According to r2SCAN+rVV10, TiSnTaSe6 (P3m1) has a lowest optical phonon at the zone centre (negative if imaginary) of 19.23 cm⁻¹.